{"compound": "baddeleyite-type hafnium(IV) oxide", "system": "C on the O site (C_O), charge +1, spin 1/2, on the O site with 3 Hf at a mean 2.08 Å, about C1 symmetry, nucleus: Hf with 7 O at 2.05 to 2.24 Å, 3.03 Å from the atom with the most spin", "method": "HSE06", "remark": "the isotropic part lacks core polarization", "A_iso(¹⁷⁷Hf) [MHz]": 8.32, "¹⁷⁷Hf dipolar HFC A_dip (A∥ = A_iso + 2A_dip) [MHz]": 0.90}